{"compound": "Si(100)-p(2×2) buckled-dimer surface, adsorbate-free", "system": "reaction TaCl5 → TaCl4* + Cl* (dissociative adsorption), simulation box cross-sectional area: 1.18 nm2", "method": "HSE06-D3(BJ)//r²SCAN+rVV10", "remark": "not checked against measurements", "adsorption energy before reaction (negative if bound) [eV]": -1.55, "reaction energy (from the separated reactants to the product, at the best site found) [eV]": -2.80}